Simulation summary

fluorite CdF2, (111) in-plane biaxial strain of +2.4%, no out-of-plane cell relaxation / PBE / strain energy: 7.836 meV atom⁻¹ / half-trace of the in-plane stress tensor (compression negative): 4.147 GPa
tetragonal CoCuMn2Sb2 (space group P-4m2) / PBEsol / cell volume per atom: 17 A^3/atom
orthorhombic NbS8W3 (space group Pmm2), (010) in-plane biaxial strain of +3.6%, no out-of-plane cell relaxation / r²SCAN+D3(BJ) / near-Fermi-level density of states (DOS, window half-width ≈ 0.4 eV): 0.201 states/eV per atom / strain energy: 40.72 meV atom⁻¹ / half-trace of the in-plane stress tensor (compression negative): 9.344 GPa
rhombohedral CsF2Rb (space group R-3m) / PBE / cell length a: 4.189 Å / cell length c: 20.59 Å / calculated density: 4.082 g/cm^3 / nearest-neighbor distance averaged over all atoms: 2.937 Å
WMo3S5Se3 (space group Cm), +2.4% biaxial strain in the (100) plane / GFN1-xTB (tight binding) / computed min. direct gap: 1.357 eV
zinc-blende ZnSe (space group F-43m), +2% biaxial strain in the (111) plane / PBE0 / computed E_g: 2.4 eV; vs expt.: unstrained ZnSe (zincblende, F-43m): band gap = 2.7 eV (298 K)
tetragonal CdCoO4Pb2 (space group P4/mmm) / rVV10 / computed E_g: 0.0 eV
monoclinic HfNi2Si4Zr (space group Pm), +3% (001) biaxial strain / PET-OMat-S (machine-learned potential) / strain energy: 16.16 meV atom⁻¹ / half-trace of the in-plane stress tensor (compression negative): 5.776 GPa